{"compound": "tausonite (strontium titanium oxide)", "system": "uniaxial strain ε = -3% along [001]", "method": "PBEsol", "ρ_calc [g/cm^3]": 5.236, "mean distance to the closest neighbouring atom [angstrom]": 2.085, "minimum first-shell distance around Sr [angstrom]": 2.724, "maximum first-shell Sr–neighbour separation r_max [angstrom]": 2.775, "average Poisson strain [%]": 0.728, "observed": "unstrained SrTiO3 (isometric, Pm-3m): density = 5.13 g/cm³ (single crystal)"}
{"compound": "SnSeTe", "space_group": "P63mc", "system": "at 1.5 GPa", "method": "vdW-DF-C09", "average volume per atom [A^3/atom]": 27.5}
{"compound": "Al2InSb3", "space_group": "P3m1", "method": "PET-OMat-S (machine-learned potential)", "formation energy from the elements [eV atom⁻¹]": -0.12}
{"compound": "NbTa3C2", "space_group": "P21/m", "method": "PBEsol", "electronic density of states near the Fermi level (within about 0.4 eV) [states/eV per atom]": 0.336, "configurational energy (P2/m ordering taken as zero) [meV per atom]": -0.074}
{"compound": "Al12Mo", "space_group": "Im-3", "method": "PBEsol", "ρ_calc [g/cm^3]": 3.257, "mean distance to the closest neighbouring atom [angstrom]": 2.713, "cell length a [angstrom]": 7.536, "average distance from the Mo site to its 12 nearest neighbors [angstrom]": 2.713, "observed": "density = 3.28 g/cm³ (pycnometric), a = 7.575 Å (body-centred cubic)"}
{"compound": "MgPb", "space_group": "P4/mmm", "method": "PBE", "cell length a [angstrom]": 3.695, "unit cell dimension c [angstrom]": 3.873, "ρ_calc [g/cm^3]": 7.272, "mean distance to the closest neighbouring atom [angstrom]": 3.252, "minimum first-shell distance around Pb [angstrom]": 3.252, "maximum first-shell Pb–neighbour separation r_max [angstrom]": 3.873}
{"compound": "GaNi2CaSi", "space_group": "I4mm", "method": "PBE", "formation energy from the elements [eV atom⁻¹]": -0.54}
{"compound": "Al4AuPd", "space_group": "R-3m", "system": "pressure: 7.5 GPa", "method": "MACE-MPA-0 (machine-learned potential)", "average volume per atom [A^3/atom]": 16.9}
{"compound": "ZnCl2", "system": "sheet", "method": "WC", "average in-plane Young's modulus Y2D [N/m]": 37.17}
{"compound": "LaYLu2O6", "space_group": "R32", "system": "at 8 GPa", "method": "PBE", "cell length a [angstrom]": 5.861, "unit cell dimension c [angstrom]": 14.05, "ρ_calc [g/cm^3]": 8.031, "mean distance to the closest neighbouring atom [angstrom]": 2.176, "average distance from the Lu site to its 6 nearest neighbors [angstrom]": 2.177}
{"compound": "Co3LaCaO7", "space_group": "P21", "method": "PBE+U", "average volume per atom [A^3/atom]": 13.9}
{"compound": "hexagonal MnScO3", "method": "PBE+U", "formation energy from the elements [eV atom⁻¹]": -2.99}